When tetragonal O4 Sn1 Ti1 (I4$_{1}$md) is calculated with HSE06 hybrid DFT, the atomic volume is 11.2 Å³ per atom.
We ran r2SCAN meta-GGA on a (100)-oriented surface of orthorhombic ordered Ga$_{0.5}$Al$_{0.5}$N (Pca2$_{1}$) (8.2 Å film) and found that its E$_{vac}$ − E$_{CBM}$ is 3.31 eV.
When neutral interstitial F (F$_{i}$) in monoclinic ordered Mg$_{0.75}$Cd$_{0.125}$Zn$_{0.125}$O (C2/m) (32-atom cell) is calculated with r2SCAN+D4, the M$_{tot}$ per cell is 1 μ_B and the largest local magnetic moment (spin contribution) is 0.520 μ_B.
When the neutral As self-interstitial (As$_{i}$) in tetragonal ordered InP$_{0.25}$As$_{0.25}$Sb$_{0.5}$ (I-42m) (32-atom cell, from the pure elements) is calculated with r2SCAN+D3(BJ)-ATM (remark: doubtful), the energy of formation is 2.18 eV.
We ran rVV10 on monoclinic ordered MoSe$_{0.5}$Te$_{1.5}$ (P2/m) (remark: without LO-TO splitting) and found that its ω$_{max}$(Γ) is 288 cm-1.
When a neutral Y vacancy (next to 3 Sb and 3 Te) in Y6Sb2AsTe3 (P-1) (36-atom cell, from the pure elements) is calculated with WC (remark: doubtful: it includes the strain energy of another functional's geometry), the energy of formation is 2.25 eV.
We ran HSE06 hybrid DFT on monoclinic ordered Sn$_{0.5}$Si$_{2.5}$N$_{4}$ (Pm) and found that its density ρ is 3.914 g/cm3, its average nearest-neighbor distance is 1.745 angstrom, its unit-cell edge length a is 7.714 angstrom, its length of lattice vector b is 2.981 angstrom, its lattice constant c is 7.843 angstrom and its conventional unit cell angle β is 119.2 degrees.
When the (001) surface of RuGa2 (Fddd) (10.8 Å film) is calculated with DFT (PBEsol), the surface energy per unit area is 1.90 J/m^2.
When orthorhombic S1 Se1 Zr3 (Cmcm) is calculated with DFT (PBEsol), the atomic volume is 19.8 Å³ per atom.
We ran r2SCAN meta-GGA on the (100) surface of CoPtNi2 (I4/mmm) (3.6 Å film) and found that its net spin moment is 1.05 μ_B/atom.
We ran HSE06 hybrid DFT on a substitutional P impurity at the O site (P$_{O}$) in delafossite CuInO$_{2}$ (1 in 14) and found that its calculated largest gap near E$_{F}$ is 1.280 eV, its calculated energy separation between the highest filled and lowest empty states is 0.000 eV, its M$_{tot}$ per cell is 1 μ_B and its largest local magnetic moment (spin contribution) is 0.223 μ_B.
We ran r2SCAN meta-GGA on a substitutional Sb impurity at the Cu site (Sb$_{Cu}$) in monoclinic Cu4 Na1 O12 Te2 Tl3 (C2/m) (1 in 8) (remark: not the ground state) and found that its M$_{tot}$ per cell is 6 μ_B and its largest local magnetic moment (spin contribution) is 0.619 μ_B.